DFT results

crystal  symmetry  case  theory  density of states within about 0.2 eV of the Fermi level [states/eV per atom]
GaAl2C  P63/mmc  -  HSE06  0.135
InPd4Sb3  Imm2  (010) surface, 16.8 Å film  PBEsol  0.561